Calculated properties

crystal & space group & method & remark & energy of mixing from GeSi2N4 and PbSi2N4 in the Pm structure [meV/atom] \\
\hline
PbGeSi4N8 & Pm & PET-MAD-S 1.6 (machine-learned potential) & doubtful: the cell and its end members may not have kept one structure & 40.25 \\